Calculated properties

Compound & Symmetry & Method & Lattice constant a [Å] & Lattice constant c [Å] \\
\hline
tetragonal La-Ir-Ag-Ga compound La₂Ir₃AgGa₄ & P4̄m2, tetragonal & r²SCAN & 4.312 & 10.44 \\